amorphous In-Ga oxide (In:Ga = 2:1), In atom (bonded to 6 O; 3.94 Å from the defect) at an O vacancy holding two H (charge +2; as one H on metal and a hydroxyl; the missing O was bonded to 2 In and 2 Ga; nearest metals Ga at 1.9 Å, In at 2.2 Å, In at 2.3 Å, Ga at 3.3 Å and Ga at 3.5 Å) | LAK on r2SCAN geometries (remark: such values missed their lab check, which had only other elements; a learned potential made the glass) | ¹¹⁵In quadrupolar coupling constant C_Q: 301 MHz
amorphous TiO2, reaction Ti-O + CH3OH → Ti-OCH3 + H-O of one molecule with one Ti-O bond, at one 1.97 Å bond picked as typical, with the attacked Ti bonded to 6 O, and the leaving O to 3 Ti at angles of 102° and 145° to the bond | r2SCAN on r2SCAN+rVV10 geometries (remark: barely checked against measurements; a learned potential made the glass; other bonds change too; probably about 0.2 eV too low, to judge by coupled cluster on molecules; the search is unsure in glasses with a metal; includes the molecule's move from another atom, where it may react more easily; the attacked bond doesn't fully break) | activation energy E$_{a}$ from the lowest-energy pre-reaction state at the bond: 1.76 eV
initially bare β-Si3N4(10-10), after adsorbing 9.1 H per nm², removal of one surface atom as NH3(g), 1.32 nm² cell | rev-vdW-DF2//r2SCAN+rVV10 (remark: not checked against measurements; a rebuilt layer, which a real surface needn't reach; an upper bound) | removal energy at the easiest site found, with any ligands taken from the surface: 6.11 eV
CH3CH(CH2)CH3 adsorbed on Al-terminated θ-CuAl2(001) precovered with 2.7 (Cp) per nm², slab cell with a surface area of 1.83 nm² | RPBE//rev-vdW-DF2 (remark: the same calculation in rev-vdW-DF2 missed its lab check on clean surfaces; the layer rearranges into a higher form than its reference, and a lower one may exist; the clean surface's cell may differ in width) | change in adsorption energy relative to the clean surface (positive = weaker binding): 1.36 eV
HfSiO4 [I41/amd], Si on Hf's site next to Si on Hf's site, charge -1, spin 1/2, about C1 symmetry, nucleus: Hf with 8 O at 2.06 to 2.31 Å, 3.19 Å from the atom with the most spin | HSE (remark: this charge is never the stable one) | local spin population from Voronoi analysis: 0.000 electrons | integrated d spin density inside the atomic PAW sphere: -0.001 electrons
AlN(0001) with a 3:4 ratio of adsorbed F to top-layer Al, Br atom (bonded to H, and to Al of the surface; donating an H bond to F) of intact adsorbed HBr, at a coverage of 1.00/nm² | PBEsol ΔSCF on r2SCAN+rVV10 geometries (remark: its lab check passed, but had no case like this; the slab has an unscreened polarization field; the slab's own field lowers the top's lines by roughly 0.55 eV against the substrate's; at best metastable, as a reacted form is lower; a bond of the surface opens) | Br 3d5/2 BE (vs. E$_{vac}$ of the adsorbate-free surface, one-point calibration to experiment): 76.78 eV
hydrolysis of Si(GeH$_{3}$)$_{3}$–OH (a cluster mimicking SiGe) at the Si–O bond promoted by H$_{3}$PO$_{4}$(aq), 3 added explicit waters, c(etchant) = 1 mol/L, along the associative path | r2SCAN-D4/SMD//B3LYP-D4 (remark: this method missed its lab check) | Gibbs free energy barrier at 25 °C (largest rise from the reactants or any preceding minimum): 79.6 kJ mol⁻¹ | log10 of the Eyring rate constant per bond (s⁻¹) at 25 °C and 1 M etchant: -1.2
reaction of aqueous OH⁻ and N(CH$_{3}$)$_{4}$⁺ with Si(SiH$_{3}$)$_{2}$(OH)-H that breaks its Si-H bond (a cluster representing silicon), 3 extra explicit H2O, [preassociated etchant] = 1 M, associative mechanism | r2SCAN-D4/SMD//B3LYP-D4 (remark: this method missed its lab check; no saddle was found, so a constrained structure stands in for it) | ΔG of TS2 vs. separated reactants (Si–H cleavage, 25 °C): 36.9 kJ mol⁻¹
gas-phase reaction of RhH(CO)$_{3}$ with CH$_{3}$OH giving the oxidative-addition product RhH$_{2}$(CH$_{3}$O)(CO)$_{3}$ | ωB97M-V//ωB97X-D3(BJ) | Eckart κ(T) for the highest transition state at T = 100 °C: 3.1 | Eckart κ(T) for the highest transition state at T = 200 °C: 1.9 | Eckart κ(T) for the highest transition state at T = 300 °C: 1.5 | Eckart κ(T) for the highest transition state at T = 400 °C: 1.4
θ-Al$_{2}$O$_{3}$ [C2/m], nitrogen atom occupying an oxygen lattice site, charge +2, at a 3-fold site of O, C1 symmetry, atom: the defect's N, with 1 O and 2 Al as neighbours | r²SCAN | highest local vibrational mode (LVM) frequency with only this atom allowed to move: 813 cm-1 | ν̃_E (intermediate-stiffness axis, all other atoms fixed): 641 cm-1 | ν̃_E (softest axis, all other atoms fixed): 393 cm-1
amorphous gallium zinc oxide with an atomic Ga:Zn ratio of 2:1, O atom (bonded to 3 Ga; 2.66 Å from the defect) at an O vacancy holding one H (charge +1; as H on metal; the missing O was bonded to 2 Ga and 1 Zn; nearest metals Ga at 2.1 Å, Zn at 2.4 Å, Ga at 2.5 Å, Ga at 2.6 Å and Zn at 3.2 Å) | r²SCAN (remark: such values missed their lab check; a learned potential made the glass) | ¹⁷O quadrupole coupling C_Q (eQV_zz/h): 6.21 MHz | EFG asymmetry parameter η: 0.39
h-BN [P6$_{3}$/mmc], complex of an aluminum atom occupying a boron lattice site and a silicon atom occupying a boron lattice site, at the measured lattice, charge 0, spin 1/2, about C1 symmetry, nucleus: N with 2 B at 1.43 to 1.44 Å and 1 Si at 1.71 Å, 1.71 Å from the atom with the most spin | r2SCAN on HSE06 geometries (remark: in a test radical the isotropic part was over 25% off the all-electron value) | isotropic ¹⁴N hfcc: 20.1 MHz | ¹⁴N anisotropic hyperfine constant b (A∥ = a + 2b): 2.92 MHz
hafnium oxide (HfO$_{2}$) [Pca2$_{1}$], complex of a carbon atom occupying an oxygen lattice site and a vacant oxygen site, charge +2, at a 3-fold site of O, C1 symmetry, local vibrational mode: the only one, an asymmetric O-C-Hf stretch | r²SCAN (remark: its lab check passed, but had no case like this) | Δω$_{harm}$ (¹²C→¹³C at defect C): -25.2 cm-1 | harmonic isotopic shift on replacing ¹⁶O with ¹⁸O at a site 1.51 Å from the defect's C: -11.5 cm-1
alpha-Ga$_{2}$O$_{3}$ [R-3c], calcium atom occupying a gallium lattice site | DD-RSH-CAM (remark: this charge state isn't settled) | Ca–O nearest-neighbour bond length for charge +3: 2.11 Å | Ca off-site displacement, q = +3: 0.26 Å
a single Rh adatom on monolayer 1T-ZrS2 | GGA-PBEsol (remark: the same calculation in r2SCAN+rVV10 missed its lab check on barriers) | lowest hopping diffusion barrier: 1.094 eV
Co(0001) (clean surface), C atom (bonded to H and 2 C, and to Co of the surface; one of 2 alike) of intact adsorbed RuCp2, at a coverage of 1.19/nm² | r2SCAN+rVV10 (remark: partly dissociated, with a bond stretched by over 18%; at best metastable, as a reacted form is lower) | C–H bond length: 1.08 Å | length of the shortest carbon–carbon bond: 1.42 Å | longest C-C bond distance: 1.49 Å | interatomic distance of the C-Co bond (adsorbate to substrate): 2.09 Å | height above the topmost non-hydrogen atom of the adsorbate-free surface: 2.2 Å
Si vacancy plus 3 H atoms near the interface of Si$_{3}$N$_{4}$ on an Si(001) substrate, z = 1.2 Å into Si, with z = 0 at interface 1 | HISS (remark: one site in one model; includes a wider rearrangement of the stack; its rebonding leaves an atom further out short of a bond; not checked against measurements) | total energy gain from adding 3 free H atoms, charge state 0 throughout: 8.78 eV
Si$_{0.5}$Ge$_{0.5}$(100)-p(2×2) (clean, asymmetric-dimer model), surface Si atom (bonded to Si and 2 Ge, and to Cl of the adsorbate; 0.7 Å below the adsorbate-free surface's top heavy atom) beside intact adsorbed SiMe3Cl, at a coverage of 0.82/nm² | PBEsol ΔSCF on r2SCAN+rVV10 geometries (remark: its lab check passed, but had no case like this; one random arrangement of the alloy; at best metastable, as a reacted form is lower) | Si 2p3/2 BE (vs. E$_{vac}$ of the adsorbate-free surface, one-point calibration to experiment): 104.91 eV | binding energy offset of the silicon 2p3/2 photoemission peak from the substrate's own peak: 0.62 eV
rearranged, initially bare monoclinic ZrO$_{2}$(001) surface at an adsorbed HF coverage of 0.9 nm⁻², 1.07 nm² slab cell | r2SCAN+rVV10 | mean net atomic charge (Bader) before modification, surface O that gains 1 added H neighbors: -1.27 e | ⟨q$_{Bader}$⟩ after modification, surface O coordinated by 1 added H: -1.29 e | pre-modification average O–Zr back-bond distance (bonds that remain unbroken) at surface O sites that bind 1 added H: 1.993 Å | average backbond length to Zr after the modification for surface O bound to 1 of the added H (intact backbonds only): 2.177 Å
Mo(110)/bcc-Ta(110) (coincidence interface, interfacial solute: Ge), one solute atom per 0.63 nm², with Ta strained 1.1% and 1.1% to fit a 9:8 surface-cell match at 19.5° rotation | GGA-PBEsol (remark: not checked against measurements; an idealized interface, with no sites tried inside the Ta; an atom of the conductor has entered the other material) | segregation energy at the preferred site with respect to the substitutional position in bulk Mo (negative = exothermic): -0.74 eV
aqueous HCl etching step breaking the Ti-N bond of Ti(NH$_{2}$)$_{3}$-NHTi(NH$_{2}$)$_{3}$ (cluster model of nitrogen-rich titanium nitride), microsolvated by 3 additional H2O, c(preassociated etchant) = 1 mol/L, direct path without an adduct | B3LYP-D4/C-PCM (remark: this method missed its lab check; the metal has fewer neighbors than in many solids, so may react far more easily than its film; the metal may hold too few waters; ωB97M-V's barriers on metals are below measured ones; forms with a further bridge, which can be much lower, were left out) | free energy rise between the two structures that determine the ωB97M-V barrier (25 °C): 56.5 kJ mol⁻¹
amorphous SiO2 with 4.1 OH per nm², band of the rock of CH3 bonded to N (mixed with the antisymmetric N-C stretch of CH3 bonded to N; the 2nd highest in wavenumber of 4 such; 2 modes per cell) at the reacting site before the step O-H* + O-SiMe2(NMe2)* → (O)2SiMe2* + HNMe2 (earlier: SiMe2(NMe2)2 binds at O-H and loses NMe2 as HNMe2), 1.5 nm² cell | GGA-PBEsol (remark: not checked against measurements; one small patch, and a learned potential made the glass; rough, from few k-points) | in-plane IR intensity per cell (x + y): 110 km/mol
amorphous In-Ga-Zn-O (In:Ga:Zn = 1:1:4), Zn atom (neighbours O at 1.87, 1.89 and 1.94 Å; nearest metal Ga at 2.65 Å; 2.23 Å from the defect) at an O vacancy (charge +2; the missing O was bonded to 1 In and 2 Zn; nearest metals Zn at 1.9 Å, Zn at 2.2 Å, Zn at 2.6 Å, In at 3.0 Å and In at 3.4 Å) | HSE06 on r2SCAN geometries (remark: such values missed their lab check; a learned potential made the glass) | nuclear quadrupole coupling constant C_Q of ⁶⁷Zn: 48.3 MHz | EFG asymmetry parameter η: 0.62
amorphous In-Ga-Zn oxide (In:Ga:Zn = 1:2:1), O atom (bonded to 1 In and 2 Ga; 3.56 Å from the defect) (the lower in coupling of 2 such) at an O vacancy holding two H (charge +2; as one H on metal and a hydroxyl; the missing O was bonded to 1 In, 1 Ga and 1 Zn; nearest metals Zn at 1.9 Å, Ga at 2.1 Å, In at 2.9 Å, Ga at 3.3 Å and Ga at 3.3 Å) | HSE06 on r2SCAN geometries (remark: such values missed their lab check; a learned potential made the glass; the sign means little, as η is near 1) | ¹⁷O quadrupole coupling C_Q (eQV_zz/h): 3.93 MHz